Simulation summary

## Lu2Au2Sn (P42/mnm), (100) surface, 11.6 Å film
SevenNet-0 (machine-learned potential) results
surface energy: 0.9 J/m²

## orthorhombic tellurium dioxide (TeO2) (Ima2, orthorhombic), (010) slab, 13.1 Å film
DFT-r2SCAN results
surface energy: 0.4 J/m²

## Mg3LaY2Ir3 (Amm2), (010) surface, 6.3 Å film
r2SCAN+SOC results
remark: doubtful: it includes the strain energy of another functional's geometry
surface energy: 1.4 J/m²

## rhombohedral calcium lanthanum phosphide (CaLa2P) (R-3m, rhombohedral), (11-20) slab, 6.0 Å film
vdW-DF-C09 results
remark: doubtful: it includes the strain energy of another functional's geometry
surface energy: 1.0 J/m²

## tetragonal strontium rhodium cobalt silicide (SrRhCoSi2) (I-4m2, tetragonal), (100) slab, 8.0 Å film
PET-OMat-S (machine-learned potential) results
surface energy: 1.3 J/m²

## VMnAl2 (F-43m), (110) surface, 4.1 Å film
r2SCAN+rVV10 results
remark: doubtful
surface energy: 1.7 J/m²

## tetragonal Cs2IrClBr5(100) surface (I4mm, tetragonal), 7.4 Å film
MACE-MPA-0 (machine-learned potential) results
surface energy: 0.1 J/m²

## orthorhombic AuCu5 intermetallic (Cmmm, orthorhombic), (100) slab, 5.5 Å film
EAM (force field) results
surface energy: 1.4 J/m²

## CaScZnGa (F-43m), (110) surface, 12.2 Å film
DFT-PBEsol results
surface energy: 0.9 J/m²

## tetragonal strontium cobalt nickel phosphide (SrCoNiP2) (I-4m2, tetragonal), (100) slab, 3.8 Å film
DFT-PBEsol results
surface energy: 1.2 J/m²

## cubic barium iron bismuth oxide (Ba2FeBiO6) (Fm-3m, cubic), (110) slab, 11.7 Å film
DFT-r2SCAN results
remark: not the ground state
surface energy: 0.8 J/m²

## tetragonal Ti3WCo2 intermetallic (P4/mmm, tetragonal), (101) slab, 11.5 Å film
DFT-PBEsol results
surface energy: 2.9 J/m²